First-principles data

Crystal  Symmetry  Case  Functional  Longest B bond length in the first coordination shell [Å]  Average lateral strain [%]
MnB₄  No. 58  uniaxial strain ε = +0.75% along [100]  r2SCAN  2.148  -0.096